DFT (r2SCAN) run on triclinic Lu3TaO7 (P-1) finished: average atomic basin volume of lutetium from Bader analysis = 11.9 Å3, average atomic basin volume of tantalum from Bader analysis = 8.9 Å3, average atomic basin volume of oxygen from Bader analysis = 13.6 Å3
DFT (r2SCAN) run on tetragonal MgSc8S4 (I4/m) finished: average atomic basin volume of magnesium from Bader analysis = 35.0 Å3, average atomic basin volume of scandium from Bader analysis = 17.0 Å3, average atomic basin volume of sulfur from Bader analysis = 25.6 Å3